According to HSE06 hybrid DFT, V_O defect in the interface region of a-ZrO2 on a-Al2O3 (2.0 Å into the amorphous Al2O3 from interface 2, at a site bonded to 3 Al + 1 Zr) (remark: one site in one model; includes a wider rearrangement of the stack; not converged with the cell's size; a lower structure may be missing; this method missed its lab check) has an E(+2/0) − EV, with EV of amorphous ZrO2 of 3.98 eV, a trap depth below the conduction band of amorphous ZrO2, +2/0 transition of 1.09 eV, an E(+2/0) − EV, with EV of amorphous Al2O3 of 3.64 eV and a trap depth below the conduction band of amorphous Al2O3, +2/0 transition of 1.79 eV.
According to optB88-vdW//rev-vdW-DF2, the reaction Ti(CH3CH(CH3)O)* + H* → Ti* + CH3CH(CH3)OH* on Al-terminated γ-TiAl(110) (remark: the same calculation in rev-vdW-DF2 missed its lab check; the saddle is only one stage's, and another may be higher; DFT didn't follow the whole path) has an activation energy relative to the separately adsorbed reactants of 2.28 eV.
According to r²SCAN+rVV10, strontium- and titanium-codoped wurtzite GaN, with 12.5% and 12.5% of cation sites occupied, respectively (stress-free, one quasi-random Ga36Sr6Ti6N48 cell) has a Bader charge of Ga (average) of 1.64 e, a Bader charge of Ti (average) of 2.03 e, a Bader charge of Sr (average) of 1.44 e and a Bader charge of N (average) of -1.66 e.
According to rev-vdW-DF2, gaseous Sc(C5H5)3 (from the crystal with space group P212121, 4 formula units per primitive cell, hypothetical packing copied from the Yb analogue) has a μ of 0.04 D, a minimum harmonic wave number of 63 cm-1 and an average Sc–C bond length of 2.576 angstrom.
At the RPA+rSE@PBEsol//r²SCAN+rVV10 level, RuO4 adsorbed at the fluorinated (-111) face of monoclinic HfO2, 18.3 F per square nanometre (coverage 0.76 per nm², intact) (remark: not checked against measurements; the surface is metastable, as it has a lower form; a bond of the surface opens) shows an electronic adsorption energy ΔE_ads, exothermic negative of -0.67 eV.
According to RPBE + transition-state theory with r²SCAN vibrations, NiAl in Pm-3m (0.2 at.% excess Al) (remark: the same calculation in r2SCAN missed its lab check on diffusion in compounds; a lower path may exist) has a diffusion activation energy Q of Al for net transport, not tracer diffusion, at 300 °C of 2.94 eV, a log10 of the mass-transport (non-tracer) diffusion coefficient of Al in cm²/s at 100 °C of -41.1, a log10 of the mass-transport (non-tracer) diffusion coefficient of Al in cm²/s at 300 °C of -27.2 and a log10 of the mass-transport (non-tracer) diffusion coefficient of Al in cm²/s at 400 °C of -23.4.
According to transition-state theory on ωB97M-V//r²SCAN+rVV10, the reaction N-H* + Hf(OiPr)4 → N-Hf(OiPr)3* + iPrOH (Hf(OiPr)4 = tetraisopropoxohafnium) on β-Si3N4(0001) with 6.0 × 10¹⁴ cm⁻² OH and 6.0 × 10¹⁴ cm⁻² NH (1.50 nm² cell, gas at 10 Pa) (remark: r2SCAN+rVV10 missed its lab check on sticking probabilities; a lower path may exist; the slab has a lower form; with estimated vibrations) has a decadic logarithm of the rate coefficient in s⁻¹ for reaction out of the adsorbed state at 250 °C of 1.2.
At the r²SCAN+rVV10 on rev-vdW-DF2 geometries level, an ordered monolayer of the sulfonic acid C4H10O3S (R-SO3H → RSO3* + ½ H2, R = butyl) on clean Ru(0001) (3.17 molecules per nm², 1 per cell) (remark: this kind of calculation missed its lab check; such changes were mostly too negative) shows a work function difference (coated minus uncoated) of -2.40 eV.